DFT results

| compound | symmetry | theory | density of states N(E) averaged over approximately EF ± 0.4 eV [states/eV per atom] |
|---|---|---|---|
| Co3NiSi8 | Cmmm | LDA | 0.265 |